DFT results

compound  symmetry  system  theory  result
MoTi3Si2C6  C2  (001) biaxial strain, ε∥ = +2%, ε⊥ = 0  r²SCAN  calculated electronic band gap 0.00 eV
Zn2MgO3  P6_3mc  (10-10) plane strained biaxially by +2%  rigid-ion Morse (force field)  mean atomic volume 11.9 A^3/atom